Task: estimate the PBEsol on r²SCAN+rVV10 geometries result for Ruddlesden-Popper Ba4Zr3O10 ((001) film at -2% biaxial strain, space group Cmce, the ideal Ruddlesden-Popper cell's axes a ≤ b) (remark: not checked against measurements; the Ruddlesden-Popper cell can't hold tilts that may lower it).
Answer: site-averaged aa component of the Ba Born effective charge tensor 2.66 e, average Born effective charge of Ba along the b axis 2.66 e, mean Ba Born charge Z* parallel to the c axis 2.89 e, site-averaged aa component of the Zr Born effective charge tensor 6.12 e, average Born effective charge of Zr along the b axis 6.12 e and mean Zr Born charge Z* parallel to the c axis 5.49 e